DFT results

lone Sr atom on a substrate-free pristine 1H-MoTe2 single layer, at the first-order saddle point of the penetration path by r2SCAN+rVV10 => deformation energy, E_def, of the 2D sheet 5.38 eV
one Rh atom on free-standing monolayer h-BN with a 21.8° tilt boundary of pentagons and heptagons, with N-N bonds, at the transition state for passing through by r2SCAN+rVV10 (remark: the highest hop lies on one face, not in the crossing) => deformation energy, E_def, of the 2D sheet 2.16 eV
single W atom on unsupported 1H-phase WSe2 monolayer with one substitutional O at an upper-face Se site, at the first-order saddle point of the penetration path by r2SCAN+rVV10 (remark: the top is a crossing of two electronic states) => deformation energy, E_def, of the 2D sheet 0.79 eV
one Al atom on free-standing pristine monolayer h-BN, at 4% biaxial tension, at the transition state for passing through by r2SCAN+rVV10 => deformation energy, E_def, of the 2D sheet 9.78 eV
Sb adatom on a free-standing h-BN monolayer with a 21.8° 5-7 grain boundary with N-N bonds, at the first-order saddle point of the penetration path by r2SCAN+rVV10 => deformation energy, E_def, of the 2D sheet 9.80 eV
one Pb atom on free-standing pristine monolayer 1T-ZrS2, at the transition state for passing through by r2SCAN+rVV10 => deformation energy, E_def, of the 2D sheet 4.46 eV
one Hf atom on free-standing monolayer 1T-PtS2 with one S vacancy in the upper face, at the transition state for passing through by r2SCAN+rVV10 => deformation energy, E_def, of the 2D sheet 1.78 eV
one Pt atom on free-standing pristine monolayer 1T-HfSe2, at the transition state for passing through by r2SCAN+rVV10 => deformation energy, E_def, of the 2D sheet 2.74 eV
free-standing monolayer h-BN with a Stone-Wales defect and one adsorbed Pd atom, at the first-order saddle point of the penetration path by r2SCAN+rVV10 (remark: the atom heals the defect) => deformation energy, E_def, of the 2D sheet 1.55 eV
Sb/1T-SnS2 monolayer with one upper-face S monovacancy (one Sb atom, no substrate), at the first-order saddle point of the penetration path by r2SCAN+rVV10 => deformation energy, E_def, of the 2D sheet 2.61 eV
Sc/1T-ZrS2 monolayer with one upper-face S monovacancy (one Sc atom, no substrate), at the first-order saddle point of the penetration path by r2SCAN+rVV10 => deformation energy, E_def, of the 2D sheet 3.92 eV
single Ta atom on freestanding GaSe monolayer with one Se vacancy in the top Se layer, at the first-order saddle point of the penetration path by r2SCAN+rVV10 => deformation energy, E_def, of the 2D sheet 4.51 eV
one Ta atom on free-standing monolayer 1T-TiS2 with two S vacancies, one in each face and as close as they can be, at the transition state for passing through by r2SCAN+rVV10 => deformation energy, E_def, of the 2D sheet 2.06 eV
Ni/1T-ZrS2 monolayer with one upper-face S monovacancy (one Ni atom, no substrate), at the first-order saddle point of the penetration path by r2SCAN+rVV10 => deformation energy, E_def, of the 2D sheet 0.48 eV
Mn (single atom) / free-standing pristine 1L 1T-HfSe2, at the first-order saddle point of the penetration path by r2SCAN+rVV10 => deformation energy, E_def, of the 2D sheet 2.71 eV
one Li atom on free-standing pristine monolayer 1H-WSe2, at the transition state for passing through by r2SCAN+rVV10 => deformation energy, E_def, of the 2D sheet 2.33 eV
one Al atom on free-standing monolayer 1H-WS2 with two neighbouring S vacancies in the upper face, at the transition state for passing through by r2SCAN+rVV10 => deformation energy, E_def, of the 2D sheet 5.70 eV
single Au atom on unsupported 1H-phase TaS2 monolayer with one substitutional O at an upper-face S site, at the first-order saddle point of the penetration path by rev-vdW-DF2 => deformation energy, E_def, of the 2D sheet 5.12 eV
one iridium atom on an unsupported 1H-phase NbS2 monolayer with one sulfur vacancy on the upper side, at the first-order saddle point of the penetration path by rev-vdW-DF2 => deformation energy, E_def, of the 2D sheet 2.81 eV
one iron atom on an unsupported 1H-phase MoTe2 monolayer with one tellurium vacancy on the upper side, at the first-order saddle point of the penetration path by r2SCAN+rVV10 => deformation energy, E_def, of the 2D sheet 0.97 eV
single Mo atom on unsupported pristine trigonal-prismatic (1H) monolayer WSe2 at 4% equibiaxial tensile strain, at the first-order saddle point of the penetration path by r2SCAN+rVV10 => deformation energy, E_def, of the 2D sheet 3.84 eV
Ta/1T-PtSe2 monolayer with one upper-face Se monovacancy (one Ta atom, no substrate), at the first-order saddle point of the penetration path by r2SCAN+rVV10 => deformation energy, E_def, of the 2D sheet 1.91 eV
single K atom on freestanding 1H-TaS2 monolayer with an S divacancy formed by removing the top and bottom S atoms of one column, at the first-order saddle point of the penetration path by rev-vdW-DF2 => deformation energy, E_def, of the 2D sheet 2.95 eV
single Ag atom on freestanding monolayer 1H-MoSe2 with one Mo and three adjacent Se atoms removed from the upper face, at the first-order saddle point of the penetration path by r2SCAN+rVV10 => deformation energy, E_def, of the 2D sheet 0.74 eV
one gallium atom on an unsupported 1H-phase TaS2 monolayer with one sulfur vacancy on the upper side, at the first-order saddle point of the penetration path by rev-vdW-DF2 => deformation energy, E_def, of the 2D sheet 3.95 eV
one Cd atom on free-standing pristine hexagonal bilayer SiO2, at the transition state for passing through by r2SCAN+rVV10 => deformation energy, E_def, of the 2D sheet 0.26 eV
single Ni atom on unsupported 1H-phase TaS2 monolayer with one substitutional O at an upper-face S site, at the first-order saddle point of the penetration path by rev-vdW-DF2 => deformation energy, E_def, of the 2D sheet 3.51 eV
one gold atom on an unsupported 1H-phase NbS2 monolayer with one sulfur vacancy on the upper side, at the first-order saddle point of the penetration path by rev-vdW-DF2 => deformation energy, E_def, of the 2D sheet 3.09 eV
Mn (single atom) / free-standing pristine hexagonal SiO2 bilayer, at the first-order saddle point of the penetration path by r2SCAN+rVV10 => deformation energy, E_def, of the 2D sheet 0.17 eV
one Co atom on free-standing monolayer 1T-HfSe2 with two Se vacancies, one in each face and as close as they can be, at the transition state for passing through by r2SCAN+rVV10 => deformation energy, E_def, of the 2D sheet 0.22 eV
one Ru atom on free-standing monolayer 1H-WSe2 with two neighbouring empty Se columns, at the transition state for passing through by r2SCAN+rVV10 => deformation energy, E_def, of the 2D sheet 2.86 eV
single Zn atom on freestanding pristine monolayer GaSe, at the first-order saddle point of the penetration path by r2SCAN+rVV10 => deformation energy, E_def, of the 2D sheet 1.92 eV